Within r2SCAN+rVV10, the (010) Sc₂Fe₂CSn₂ surface in C2/m (film thickness 8.4 Å) is found to have a surface formation energy of 1.72 J/m^2.
As measured, Ta (Im-3m) has a mean surface energy of 2.5 J/m² (at the melting point). the (0001) Ta surface in P6₃/mmc (film thickness 5.0 Å) was studied in PET-OMat-S (machine-learned potential), where its surface formation energy equals 3.06 J/m^2.
Within HSE12, the (111) Sn₂Sc₆N surface in Fm-3m (film thickness 10.3 Å) (remark: doubtful: it includes the strain energy of another functional's geometry) is found to have a surface formation energy of 1.08 J/m^2.
the (001) Al₂Zn₄Sc₃ surface in C2/m (film thickness 21.8 Å) was studied in N12 (remark: doubtful: it includes the strain energy of another functional's geometry), where its surface formation energy equals 1.38 J/m^2.
Within HSE12, the (100) surface of Cr8N in P42/mnm (4.1 Å film) (remark: doubtful: it includes the strain energy of another functional's geometry) is found to have a surface formation energy of 3.58 J/m^2.
the (100) Cu₅Co₂ surface in C2/m (film thickness 8.2 Å) was studied in HSE (remark: doubtful: it includes the strain energy of another functional's geometry), where its surface formation energy equals 1.41 J/m^2.
Within PET-OMat-S (machine-learned potential), the (110) NiMoTiHf surface in P4mm (film thickness 9.0 Å) is found to have a surface formation energy of 1.95 J/m^2.
Within EAM (force field), the (101) Ag₃Pt₂ surface in I4/mmm (film thickness 8.3 Å) is found to have a surface formation energy of 1.66 J/m^2.
Within GGA-PBEsol, the (0001) CrBa₃N₃ surface in P6₃/m (film thickness 8.1 Å) is found to have a surface formation energy of 0.61 J/m^2.
Within PET-OMAD-S (machine-learned potential), the (10-10) IrV₃Zr₂ surface in P6₃/mmc (film thickness 8.9 Å) is found to have a surface formation energy of 2.22 J/m^2.
The (11-20) surface of Nb2CP in P63/mmc (4.9 Å film) was studied in GGA-PBEsol, where its surface formation energy equals 2.67 J/m^2.
The (110) surface of La3AgO6 in P2/m (9.5 Å film) was studied in MACE-MPA-0 (machine-learned potential), where its surface formation energy equals 0.59 J/m^2.
Within PET-OMat-S (machine-learned potential), the (001) Al₄GaCu₇ surface in P-1 (film thickness 19.0 Å) is found to have a surface formation energy of 0.98 J/m^2.
Within HISS, the (11-20) AlCu₆ surface in R-3m (film thickness 5.2 Å) (remark: doubtful: it includes the strain energy of another functional's geometry) is found to have a surface formation energy of 1.43 J/m^2.
the (001) VCs₂F₄ surface in I4/mmm (film thickness 14.6 Å) was studied in GGA-PBEsol (remark: not the ground state), where its surface formation energy equals 0.08 J/m^2.
the (0001) Pt₃RhSb₈ surface in R-3 (film thickness 11.1 Å) was studied in r²SCAN, where its surface formation energy equals 1.07 J/m^2.
Within MACE-MPA-0 (machine-learned potential), the (010) surface of Sc2V2O7 in C2/m (13.3 Å film) is found to have a surface formation energy of 1.17 J/m^2.
the (11-20) NiCo₄Fe surface in P3m1 (film thickness 7.4 Å) was studied in HSE12 (remark: doubtful: it includes the strain energy of another functional's geometry), where its surface formation energy equals 0.67 J/m^2.
Within HSE03, the (001) pseudobrookite-type TiSc₂O₅ surface (film thickness 10.0 Å) (remark: doubtful: it includes the strain energy of another functional's geometry) is found to have a surface formation energy of 1.00 J/m^2.
Within HSE, the (100) NiRh surface in I4₁/amd (film thickness 9.0 Å) (remark: doubtful: it includes the strain energy of another functional's geometry) is found to have a surface formation energy of 2.53 J/m^2.
the (001) PdZrSb surface in Pnma (film thickness 11.9 Å) was studied in r2SCAN+SOC (remark: doubtful: it includes the strain energy of another functional's geometry), where its surface formation energy equals 1.49 J/m^2.
The (11-20) surface of RuNi2Cu2 in R-3m (6.4 Å film) was studied in GGA-PBEsol, where its surface formation energy equals 2.48 J/m^2.
Within CHGNet 0.3.0 (machine-learned potential), the (110) surface of TaMo in I4/mmm (11.2 Å film) is found to have a surface formation energy of 2.27 J/m^2.
Within vdW-DF2, the (100) anti-K2NiF4-type K₄OBr₂ surface (film thickness 7.7 Å) (remark: doubtful: it includes the strain energy of another functional's geometry) is found to have a surface formation energy of 0.25 J/m^2.
Within r²SCAN, the (10-10) Al₃NiY₃Ge₂ surface in P-62m (film thickness 11.9 Å) is found to have a surface formation energy of 1.14 J/m^2.
the (10-11) Co₅Te₆ surface in R-3 (film thickness 16.2 Å) was studied in SG4 (remark: doubtful: it includes the strain energy of another functional's geometry), where its surface formation energy equals 0.75 J/m^2.
the (010) NiNbHfSi₂ surface in C2/m (film thickness 5.7 Å) was studied in r2SCAN+rVV10, where its surface formation energy equals 2.80 J/m^2.
the (101) Al₅Ni₃Pt₂ surface in P4/mmm (film thickness 5.8 Å) was studied in PET-OMAD-S (machine-learned potential), where its surface formation energy equals 1.99 J/m^2.
the (010) SnPb₃S₄ surface in P2₁/m (film thickness 8.3 Å) was studied in GGA-PBEsol, where its surface formation energy equals 0.29 J/m^2.
the (110) Ni₂PtFeMn₂ surface in P4mm (film thickness 7.7 Å) was studied in HSE (remark: doubtful: it includes the strain energy of another functional's geometry), where its surface formation energy equals 1.75 J/m^2.
The (11-20) surface of Ba2TlPCl2 in P-6m2 (8.9 Å film) was studied in GGA-PBEsol, where its surface formation energy equals 0.39 J/m^2.
Within HISS, the (11-20) corundum-type Ga₂O₃ surface (film thickness 7.5 Å) (remark: doubtful: it includes the strain energy of another functional's geometry) is found to have a surface formation energy of 1.65 J/m^2.